DFT results

At the r2SCAN+rVV10 level, In31TcTe16S32 (P1) shows a bulk modulus of 20 GPa.

At the r2SCAN+rVV10 level, SrLaGa3 intermetallic (Cmcm) shows a bulk modulus of 50 GPa.

At the r²SCAN level, Bi2MgMnO6 (bismuth magnesium manganese oxide) (P21/c) shows a bulk modulus of 126 GPa.

According to r²SCAN, Tc3Ni intermetallic (P63/mmc) has a bulk modulus of 307 GPa.

At the r2SCAN+rVV10 level, ScZnIn2 intermetallic (P4/mmm) shows a bulk modulus of 78 GPa.

At the r2SCAN+rVV10 level, Y4TlS2 (yttrium thallium sulfide) (Cmcm) shows a bulk modulus of 79 GPa.

According to r2SCAN+rVV10, La4Sb2Te (I-42d) has a bulk modulus of 61 GPa.

At the GGA-PBEsol level, beta-Ta2N shows a bulk modulus of 305 GPa. Experiment gives Ta2N (phase not stated) a bulk modulus of 360 GPa.

According to r²SCAN, La2Pt3Si (lanthanum platinum silicide) (R-3m) has a bulk modulus of 143 GPa.

At the r²SCAN level, Tb2Ni2Zn intermetallic (Immm) shows a bulk modulus of 95 GPa.

At the r²SCAN level, Ni2Si3 (nickel silicide) (P63/mmc) shows a bulk modulus of 172 GPa.

At the r²SCAN level, CuZn2AlS4 (copper zinc aluminum sulfide) (I-4) shows a bulk modulus of 83 GPa.

At the r2SCAN+rVV10 level, Rb2S3 (rubidium sulfide) (Cmc21) shows a bulk modulus of 19 GPa.

According to r2SCAN+rVV10, Sc6O5 (scandium oxide) (C2/m) has a bulk modulus of 170 GPa.

According to r²SCAN, RbCO2N5 (Cc) has a bulk modulus of 15 GPa.

At the r2SCAN+rVV10 level, YZn2 intermetallic (Fd-3m) shows a bulk modulus of 79 GPa.

According to r2SCAN+U, Lu7InW8O32 (lutetium indium tungsten oxide) (C2) has a bulk modulus of 168 GPa.

According to r2SCAN+rVV10, BaPbO3 (barium lead oxide) (Pnma) has a bulk modulus of 86 GPa.

According to r²SCAN, MgNi12Al3 intermetallic (P4/mmm) has a bulk modulus of 187 GPa.

According to r2SCAN+U, CoTe2O5 (Pnma) has a bulk modulus of 52 GPa.

According to r²SCAN, NdPt3 intermetallic (Pm-3m) has a bulk modulus of 170 GPa.

At the r²SCAN level, Pd4Cu5Sb (palladium copper antimonide) (P-1) shows a bulk modulus of 160 GPa.

According to r2SCAN+rVV10, Dy4Ni3Ge (dysprosium nickel germanide) (Pmm2) has a bulk modulus of 85 GPa.

According to r²SCAN, Ti4Rh4SnSb3 (titanium rhodium tin antimonide) (P-43m) has a bulk modulus of 153 GPa.

At the r2SCAN+rVV10 level, Ag2BeSnSeS3 (Cm) shows a bulk modulus of 66 GPa.

According to r²SCAN, Hf2AuSb3 (P-4m2) has a bulk modulus of 107 GPa.

At the r²SCAN level, La2MgPtO6 (lanthanum magnesium platinum oxide) (P21/c) shows a bulk modulus of 158 GPa.

At the r²SCAN level, RuTe8S7O32 (P1) shows a bulk modulus of 23 GPa.

According to r²SCAN, CuIn7Ga8Al16O48 (C2) has a bulk modulus of 121 GPa.

At the r²SCAN level, Tb5NiPb3 (P63/mcm) shows a bulk modulus of 63 GPa.

According to r²SCAN, PdSb2O6 (P-31m) has a bulk modulus of 140 GPa.

At the r²SCAN level, Co2MnGa intermetallic (P4/mmm) shows a bulk modulus of 167 GPa.